Simulation summary

Formula & System & Functional & Remark & Segregation energy relative to the equivalent site in bulk CoSi2 (negative if bound), most stable site [eV] \\
\hline
interstitial H at the Σ9 (221)[1-10] symmetric tilt grain boundary in fluorite CoSi2 & 0.79 at/nm² of solute & r2SCAN & not checked against measurements & -0.69 \\